Calculated properties

Within r²SCAN, In_Al in Ga2AlN2As [Imm2] (1 out of 5) is found to have a length of lattice vector a of 3.479 Å, a b of 3.472 Å, a cell parameter along the c axis of 14.54 Å, an average nearest-neighbor distance at the 2-coordinate dopant site of 2.239 Å and a ΔV/V (per-atom volumes) of 2.070 %.
Within HSE06+D3(BJ), Sb_Nb in Zr3NbTe8 [R-3m] (1 out of 4) is found to have an energy of substitution of 1.72 eV.